Formula, System, Functional, Remark, log10 of the uptake rate on TiN(100) over that on SiO2 at 150 °C, log10 of the uptake rate on TiN(100) over that on SiO2 at 250 °C
clean TiN(100) vs. a-SiO2 with 4.1 OH/nm², "initial uptake of tricarbonyl(trimethylenemethane)ruthenium after the inhibitor acetic acid (100 Pa; a full layer wherever it stays), at 10 Pa precursor", transition-state theory on r²SCAN+rVV10 (no better than guessing on published processes), "this method missed its lab check on sticking probabilities; first steps on ideal surfaces, not a film's selectivity; one patch of a glass that a learned potential made; the reference surface relaxed to a lower form; the slab has a lower form; this approach missed its lab check on selectivity; uptake on SiO2 may be too high; uptake on TiN(100) may be too low", -19.2, -15.7